When Fe2CoPt (I4/mmm, #139) is calculated with DFT-r2SCAN, the magnetisation is 1.90 T and the spin polarisation at Fermi level is -63 %.
When RaSrMnAmO6 (F-43m, #216) is calculated with r2SCAN+U, the field gradient Vzz (Mn) is -2.14 ×10²¹ V/m², the field gradient's asymmetry (Mn) is 0.00, the quadrupole coupling size (Mn) is 17.1 MHz, the highest NQR line (Mn) is 5.13 MHz, the field gradient Vzz (O) is 7.44 ×10²¹ V/m² and the field gradient's asymmetry (O) is 0.32.